Computed values

When the (110) surface of Ta3Ru4Al [P4/mmm] (10.8 Å film) is calculated with MS-PBEl (remark: doubtful: it includes the strain energy of another functional's geometry), the surface energy is 2.48 J/m2.